Calculations on SrCaPd4P4 in Cmmm with PBEsol yield a bulk modulus of 123 GPa.

With PET-OMAD-S (machine-learned potential), we obtain for antifluorite Mg2Ge in Fm-3m (at 3 GPa) (remark: without LO-TO splitting) a highest zone-center phonon of 269 cm⁻¹.